DFT results

| crystal | symmetry | theory | result |
|---|---|---|---|
| 1T-RhTe2 | - | the Boltzmann equation for a metal (on r²SCAN's electron-phonon coupling, with PBEsol's spin-orbit correction) | r2SCAN electron mean free path at 300 K, including any spin-orbit correction 4.6 nm; intrinsic (phonon-limited) resistivity ρ_e-ph at T = 300 K (r²SCAN plus SOC correction, if any) 37.32 μΩ cm; electrical resistivity of a square nanowire 8 nm wide at 300 K (r2SCAN, with any SOC correction) 47.6 μΩ cm; r2SCAN Drude scattering time τ of electrons at 300 K, including any SOC correction 6.1 fs; electrical resistivity anisotropy ratio (max/min) 1.98; smallest principal value of the phonon-limited resistivity tensor at 300 K 31.16 μΩ cm |
| Ti3GeC | Cmcm | phonons alone in r²SCAN, at 300 K | r2SCAN electron mean free path at 300 K, including any spin-orbit correction 4.5 nm; intrinsic (phonon-limited) resistivity ρ_e-ph at T = 300 K (r²SCAN plus SOC correction, if any) 29.48 μΩ cm |